Simulation summary

compound  space group  case  observed  theory  work function Φ [eV]
B3 aluminum antimonide(110) surface  -  6.5 Å film  work function 4.86 eV (single crystal, (110) face, p-type, cleaved facet)  RPBE  4.85
delta-titanium hydride(111) surface  Fm-3m  7.7 Å film  -  PBE  4.15